{"compound": "ligand substitution in water ([In(C6H4O2)(H2O)4]⁺ + C6H4O2²⁻ ⇄ [In(C6H4O2)2(H2O)2]⁻ + 2 H2O)", "system": "ligand, in any protonation state: catecholate", "method": "ωB97M-V/C-PCM//B3LYP-D4 with no outer waters", "remark": "the same calculation in ωB97M-V/SMD missed its lab check", "log K for binding at 25 °C": 42.4}
{"compound": "[Cd(H2O)7]²⁺ + NH2OH = [Cd(NH2OH)(H2O)5]²⁺ + 2 H2O (aqueous)", "system": "ligand, in any protonation state: hydroxylamine", "method": "PBE0-D3(BJ)/SMD//B3LYP-D4 with no outer waters", "remark": "the same calculation in ωB97M-V/SMD missed its lab check; the method's mean absolute error on like measurements is 8.8 log units", "log K for binding at 25 °C": 3.8}
{"compound": "[Zn(C2H7NO)(H2O)4]²⁺ + C2H7NO = [Zn(C2H7NO)2(H2O)2]²⁺ + 2 H2O (aqueous)", "system": "ligand, in any protonation state: ethanolamine", "method": "r2SCAN-D4/SMD//B3LYP-D4 with no outer waters", "remark": "the same calculation in ωB97M-V/SMD missed its lab check; the method's mean absolute error on like measurements is 8.8 log units", "log K for binding at 25 °C": 5.5}
{"compound": "reaction [Ce(C2H3O2)(H2O)7]²⁺ + C2H3O2⁻ ⇌ [Ce(C2H3O2)2(H2O)6]⁺ + H2O in aqueous solution", "system": "ligand, in any protonation state: acetate", "method": "ωB97M-V/SMD//B3LYP-D4 with 12 explicit outer waters", "remark": "this method missed its lab check; the method's mean absolute error on like measurements is 1.8 log units", "log K for binding at 25 °C": 3.2, "ΔG° of reaction at 25 °C [kJ mol⁻¹]": -18.4}
{"compound": "[Ni(H2O)6]²⁺ + C8H4O4²⁻ = [Ni(C8H4O4)(H2O)5] + H2O (aqueous)", "system": "ligand, in any protonation state: phthalate", "method": "ωB97M-V/SMD//B3LYP-D4 with 12 explicit outer waters", "remark": "this method missed its lab check; the method's mean absolute error on like measurements is 1.8 log units", "log K for binding at 25 °C": 7.7, "ΔG° of reaction at 25 °C [kJ mol⁻¹]": -44.2}
{"compound": "reaction [SnF(H2O)3]⁺ + F⁻ ⇌ [SnF2(H2O)] + 2 H2O in aqueous solution", "method": "r2SCAN-D4/SMD//B3LYP-D4 with 12 explicit outer waters", "remark": "the same calculation in ωB97M-V/SMD missed its lab check; the method's mean absolute error on like measurements is 1.9 log units", "log K for binding at 25 °C": 3.2}
{"compound": "substitution of C6H12NO4⁻ for H2O in aqueous [Al(H2O)6]³⁺ to form [Al(C6H13NO4)(OH)(H2O)4]²⁺", "system": "ligand, in any protonation state: bicinate", "method": "ωB97M-V/C-PCM//B3LYP-D4 with no outer waters", "remark": "the same calculation in ωB97M-V/SMD missed its lab check", "log K for binding at 25 °C": 27.8}
{"compound": "reaction between neutral C7H6N2 and the [Cu(H2O)4]⁺ cation in water that yields [Cu(C7H6N2)(H2O)2]⁺ and releases 2 H2O", "system": "ligand, in any protonation state: benzimidazole", "method": "r2SCAN-D4/SMD//B3LYP-D4 with no outer waters", "remark": "the same calculation in ωB97M-V/SMD missed its lab check; the method's mean absolute error on like measurements is 8.8 log units", "log K for binding at 25 °C": 8.9}
{"compound": "[Co(H2O)6]²⁺ + C3H10N2 = [Co(C3H10N2)(H2O)4]²⁺ + 2 H2O (aqueous)", "system": "ligand, in any protonation state: 1,3-diaminopropane", "method": "ωB97M-V/C-PCM//B3LYP-D4 with no outer waters", "remark": "the same calculation in ωB97M-V/SMD missed its lab check", "log K for binding at 25 °C": 12.8}
{"compound": "the aqueous equilibrium [Sn(H2O)5]²⁺ + C6H5N3 ⇌ [Sn(C6H5N3)(H2O)3]²⁺ + 2 H2O", "system": "ligand, in any protonation state: benzotriazole", "method": "PBE0-D3(BJ)/SMD//B3LYP-D4 with 12 explicit outer waters", "remark": "the same calculation in ωB97M-V/SMD missed its lab check; the method's mean absolute error on like measurements is 2.2 log units", "log K for binding at 25 °C": -1.2}
{"compound": "aqueous-phase substitution reaction [Cu(H2O)4]⁺ + CH4N2S → [Cu(CH4N2S)(H2O)3]⁺ + H2O", "system": "ligand, in any protonation state: thiourea", "method": "ωB97M-V/SMD//B3LYP-D4 with no outer waters", "remark": "this method missed its lab check; the method's mean absolute error on like measurements is 8.1 log units", "log K for binding at 25 °C": 7.5, "ΔG° of reaction at 25 °C [kJ mol⁻¹]": -43.0}
{"compound": "aqueous-phase ligand substitution step [Mn(NH3)3(H2O)3]²⁺ + NH3 ⇄ [Mn(NH3)4(H2O)2]²⁺ + H2O", "method": "PBE0-D3(BJ)/SMD//B3LYP-D4 with 12 explicit outer waters", "remark": "the same calculation in ωB97M-V/SMD missed its lab check; the method's mean absolute error on like measurements is 2.2 log units", "log K for binding at 25 °C": 1.8}